Calculated properties

PBE0-D3(BJ)//ωB97X-D3(BJ) gives the gas-phase protolysis Cu(acac)2 + (CH3)2NNH2 → Cu(CH3N(CH3)NH)(acac) + Hacac (Hacac: acetylacetone (enol), acac: acetylacetonate) (remark: the same calculation in ωB97M-V missed its lab check on transition metals' reaction enthalpies) a reaction enthalpy at 298 K of 64.5 kJ/mol.
r²SCAN+rVV10//rev-vdW-DF2 predicts that HCO adsorbed on Mo(110) precovered with 2.3 acac per nm² (1.75 nm² cell, acac: acetylacetonate) (remark: the same calculation in rev-vdW-DF2 missed its lab check on clean surfaces; the layer rearranges into a higher form than its reference, and a lower one may exist; the layer has a lower arrangement that the search missed) has a formation energy (against CH4(g), H2O(g) and H2(g)) of 0.70 eV.
PBE0-D3(BJ)/SMD//B3LYP-D4 gives the wet-etch step in which water, helped by NH3, breaks the Si-Si bond of Si(OH)2-Si on an edge of a ten-atom silicon cluster terminated by H (cluster model of the (100) Si face) (microsolvated by 3 extra waters, 1 mol/L etchant, associative route) (remark: this method missed its lab check; the change with temperature is unreliable) a log10 of the Eyring rate per bond in s⁻¹ (80 °C, 1 mol/L of etchant) of 4.7.
r²SCAN ΔSCF on r²SCAN+rVV10 geometries gives an F atom (bonded to Ta; F-Ta 1.88 Å) of intact adsorbed TaF5 on 0.25 ML O(fcc)/Ir(111)-(2×2) (coverage 0.98 × 10¹⁴ cm⁻²) (remark: its lab check passed, but had no case like this; a bond of the surface opens) a core-level F 1s binding energy (from the Fermi level, calibrated to one measured line) of 683.51 eV.
HSE06 on r²SCAN geometries gives an O atom (bonded to 2 Ga and 1 Zn; 2.69 Å from the defect) at interstitial H (charge -1; as H on metal; nearest metals Ga at 1.6 Å, Ga at 2.0 Å, Ga at 2.5 Å, Ga at 3.1 Å and Zn at 3.4 Å) in amorphous gallium zinc oxide with an atomic Ga:Zn ratio of 2:1 (remark: such values missed their lab check; a learned potential made the glass; usually not the lowest form at this charge) a quadrupole coupling C_Q of ¹⁷O of 5.65 MHz.
rev-vdW-DF2 predicts that an ordered monolayer of the thiol C18H38S (R-SH → RS* + H*, R = octadecyl, H* on a surface anion) on bare tetragonal SrTiO3(001), SrO-ended (areal density 3.3 nm⁻², 1-molecule supercell) (remark: this kind of calculation missed its lab check) has a monolayer thickness (from the uncoated surface's top atom to the molecules', not counting H) of 15.8 Å.
r²SCAN gives a pair made of zirconium substituting for aluminum and zirconium substituting for aluminum in alpha-aluminum(III) oxide (net charge 0 e) (remark: the ground state's spin is unsure) a Bader charge of O (mean over 3 atoms 1.7 Å from the defect's centre) of -1.54 e, a Bader charge of O (mean over 6 atoms 2.9 Å from the defect's centre) of -1.60 e, a Bader charge of Al (mean over 5 atoms 3.0 Å from the defect's centre) of 2.51 e and a Bader charge of O (mean over 2 atoms 4.6 Å from the defect's centre) of -1.68 e.
r²SCAN gives a freestanding [111]-oriented nanowire, 0.44 nm in diameter, of cubic osmium monosilicide (Pm-3m) (Os3Si3 per period, 6 atoms in total) (remark: this method missed its lab check on elements' work functions; magnetic here, unlike the bulk, perhaps spuriously) a work function of 4.52 eV.
HSE06 on r²SCAN+rVV10 geometries predicts that the 180° domain wall on (110) in polar orthorhombic (Pca21) ZrO2 (a twin that exchanges a and b, by the operation (b,a,-c)) (remark: not checked against measurements) has a wall energy of 459.8 mJ/m² and a barrier for the whole wall to move one step (with oxygen staying in its cation tetrahedron) of 46.0 mJ/m².
r²SCAN+rVV10//rev-vdW-DF2 predicts that loss of CH3 from adsorbed Al(CH3)3, giving Al(CH3)2* and CH3*, on Al-terminated Al3Ta(110) already carrying 8.6 CH3O per nm² (surface cell area 1.4 nm²) (remark: this method puts whole depositions too far uphill; an adsorbed state may be short-lived; the surface itself rearranges; the layer rearranges into a higher form than its reference, and a lower one may exist; the layer has a lower arrangement that the search missed) has a reaction energy (each species adsorbed separately) of 0.42 eV.
r²SCAN predicts that an extra hydrogen atom in an interstitial position near the boundary between HfO2/SiO2 and the (001) face of Si0.75Ge0.25 strained to match silicon (0.3 Å into the amorphous SiO2 from interface 4, the lower (001) face of Si0.75Ge0.25 against SiO2, bonded to 1 O at charge +1, bonded to 1 Si at charge -1) (remark: one site in one model; its rebonding leaves an atom further out short of a bond; not converged with the cell's size; its depth differs with its charge; the same calculation in HSE06 missed its lab check) has an effective correlation energy U (charge 0) of -1.38 eV.
r²SCAN gives an O atom (bonded to 3 Ga; 2.26 Å from the defect) at interstitial H (charge -1; as a hydroxyl; nearest metals Ga at 2.2 Å, Zn at 2.5 Å, Ga at 2.5 Å, Ga at 2.7 Å and Ga at 3.1 Å) in amorphous gallium zinc oxide with an atomic Ga:Zn ratio of 5:1 (remark: such values missed their lab check; a learned potential made the glass; metals trap two of the electrons; includes a lasting rearrangement of the glass) a quadrupole coupling C_Q of ¹⁷O of 4.79 MHz and a field-gradient asymmetry η of 0.52.